Calculated properties

## cod adsorbed on Al/Cu-terminated θ-CuAl2(101), cod: 1,5-cyclooctadiene
detailed balance with unit sticking on rev-vdW-DF2 results
remark: this method missed its lab check on binding energies
desorption rate constant at 200 °C, log10(k/s⁻¹): 9.9
desorption rate constant at 300 °C, log10(k/s⁻¹): 10.9
desorption rate constant at 400 °C, log10(k/s⁻¹): 11.7

## amorphous In-Ga-Zn oxide (In:Ga:Zn = 4:1:1), In atom (with a share of the trapped electrons; neighbours O at 2.10, 2.18, 2.21 and 2.39 Å; nearest metal In at 2.92 Å; 1.88 Å from the defect) at an O vacancy (charge 0; the missing O was bonded to 4 In; nearest metals In at 1.9 Å, In at 2.2 Å, In at 2.3 Å, In at 2.7 Å and In at 3.9 Å)
LAK ΔSCF on r²SCAN geometries results
remark: not checked against measurements; a learned potential made the glass
In 3d core-level binding energy shift relative to the In average in the defect-free film: -0.22 eV

## zircon-type hafnium silicate, Niᵢ, Δμi = 0 for all elements, relative to the elemental phases
DFT-HSE06 results
remark: a lower state may be missing; a hybrid suits this metal reservoir poorly; not checked against measurements
defect formation energy at mid-gap: 2.82 eV
most stable charge state with the Fermi level at midgap: 1 e
energy of formation for net charge +3 with the electron chemical potential at the VBM: -4.48 eV
energy of formation for net charge +2 with the electron chemical potential at the VBM: -4.21 eV
energy of formation for net charge +1 with the electron chemical potential at the VBM: -0.80 eV
energy of formation for net charge 0 with the electron chemical potential at the VBM: 4.32 eV

## amorphous In-Ga-Zn oxide (In:Ga:Zn = 1:3:2), O atom (bonded to 1 Ga and 2 Zn; to 1 In, 1 Ga and 2 Zn without the defect; 2.88 Å from the defect) at an O vacancy (charge 0; the missing O was bonded to 1 In, 1 Ga and 2 Zn; nearest metals In at 1.5 Å, Zn at 1.8 Å, Ga at 2.0 Å, Zn at 2.5 Å and Ga at 3.6 Å)
LAK on r²SCAN geometries results
remark: such values missed their lab check; a learned potential made the glass; the sign means little, as η is near 1
nuclear quadrupole coupling constant C_Q of ¹⁷O: 2.69 MHz

## cation-codoped polar orthorhombic Hf₀.₅Zr₀.₅O₂ containing La (6.25% of cation sites) and Ta (6.25% of cation sites), epitaxially strained to the (001) plane of the polar phase at +2% biaxial strain, in its own lowest-energy orientation, single Hf₁₄Zr₁₄La₂Ta₂O₆₄ SQS
DFT-r2SCAN results
remark: not checked against measurements
min(apc, bpc, cpc): 5.038 angstrom
pseudocubic lattice parameter bpc, with apc ≤ bpc ≤ cpc: 5.191 angstrom
max(apc, bpc, cpc): 5.397 angstrom

## gaseous Co(thf), name: (tetrahydrofuran)cobalt
ωB97M-V//ωB97X-D3(BJ) results
remark: not checked against measurements
adiabatic ionisation energy: 5.67 eV

## α-alumina (#167), La_Al-Zr_Al complex, charge 0, spin 1/2, about C3 symmetry, nucleus: Al with 6 O at 1.84 to 2.01 Å, 3.56 Å from the atom with the most spin, mean of 3 alike
DFT-HSE06 results
remark: the isotropic part lacks core polarization
²⁷Al isotropic hyperfine coupling constant: 3.51 MHz
²⁷Al dipolar hyperfine coupling b (A∥ = a_iso + 2b): 0.55 MHz

## amorphous In-Ga oxide (In:Ga = 2:1), In atom (bonded to 5 O; 3.50 Å from the defect) at interstitial H (charge -1; as a hydroxyl; nearest metals Ga at 2.5 Å, In at 2.7 Å, In at 2.8 Å, In at 3.0 Å and In at 3.1 Å)
DFT-r2SCAN results
remark: not checked against measurements; a learned potential made the glass; it may ionize in a larger cell; metals trap two of the electrons, and in HSE06 such forms are almost never as stable as charge +1; includes a lasting rearrangement of the glass; without the cell's charged background, about 0.2 eV higher per unit of positive charge; with the core hole its sign may differ
initial-state In 1s binding energy relative to the average for indium in the defect-free film: -0.17 eV
initial-state indium 1s core-electron binding energy minus that of the same atom without the defect: -0.10 eV

## O vacancy in the near-interface region of amorphous SiO₂ on a single MoS₂ layer, 2-coordinated site (all Si) in amorphous SiO₂, 7.3 Å away from interface 2
HSE06+D3(BJ) results
remark: one site in one model; this method missed its lab check
A_iso(29Si) of the atom with the highest spin population, q = +1: -1384.3 MHz

## wurtzite BeO (P63mc), Li on Be's site next to Li on Be's site, in its lowest form at each charge
HSEsol results
remark: its two charges lie on unlike sites or axes; not checked against measurements
acceptor ionization energy (-1/0): 1.04 eV
pressure coefficient of ε(0/-1) − EV: -9 meV/GPa
pressure derivative of the (0/-1) level depth below the conduction-band minimum: 59 meV/GPa

## Pd₂Al₃ (#164), freestanding NW (wire axis ∥ [2-1-10], D = 0.58 nm), wire stoichiometry Al₄Pd₃, 7 atoms in the 1D unit cell
PBEsol on rescaled r²SCAN geometries results
density of states at the Fermi level: 0.609 states/(eV atom)

## Si(111) with a full top-site H termination (one H per top Si atom) after adsorbing 6.9 H per nm², reaction 1/2 H2(g) → H(surface), 1.15 nm² supercell
HSE06//r²SCAN+rVV10 results
remark: r2SCAN+rVV10 missed its lab check on metals; a rebuilt layer, which a real surface needn't reach
coverage-averaged reaction energy, 5.2 nm⁻² → this coverage: 0.22 eV

## NiAl-on-NiAl(110) thermal ALD (Al/Ni-terminated starting surface, Ni(CO)₄ pulse, then Al(CH₃)₃ pulse, then H₂ pulse), doses: 10 Pa for 2 s then 100 Pa for 10 s then 100 Pa for 10 s, with 5 s purges
a mean-field microkinetic model on r²SCAN+rVV10//rev-vdW-DF2 (worse than guessing on published processes) results
remark: this model missed its lab check; growth from the precursor alone may be false; the model has no sink for the precursor's carbon, so any that stays limits growth; unlimited, CVD-like growth from an endless supply of gas, off the film's composition, with solid C favoured
net growth per cycle (GPC) of Ni at 400 °C: 160000 atoms/nm²

## cation-codoped polar orthorhombic HfO₂ containing Ba (6.25% of cation sites) and Ta (12.5% of cation sites), stress-free, Hf₂₆Ta₄Ba₂O₆₄ SQS supercell, one configuration
DFT-PBEsol results
remark: not checked against measurements
unit-cell dimension a: 5.265 angstrom
cell length b: 5.062 angstrom
c lattice parameter: 5.068 angstrom

## gaseous Ni(CH3C(O)O)Cp
ωB97M-V//ωB97X-D3(BJ) results
remark: the singlet is spin-contaminated, so the true gap may be twice this
ΔEST (singlet minus triplet): 27.5 kJ mol⁻¹

## amorphous In-Ga-Zn-O (In:Ga:Zn = 10:1:1), O atom (bonded to 3 In and 1 Zn; 3.56 Å from the defect) at an O vacancy with one H 2.6 Å away (charge -1; as H on metal; the missing O was bonded to 3 In; the metals nearest to the vacant site are In at 1.9 Å, In at 2.2 Å, In at 2.3 Å, In at 2.9 Å and Zn at 3.2 Å)
DFT-r2SCAN results
remark: such values missed their lab check; a learned potential made the glass; it may ionize in a larger cell; metals trap two of the electrons, and in HSE06 such forms are almost never as stable as charge +1
nuclear quadrupole coupling constant C_Q of ¹⁷O: 3.49 MHz
asymmetry parameter η of the electric field gradient tensor: 0.23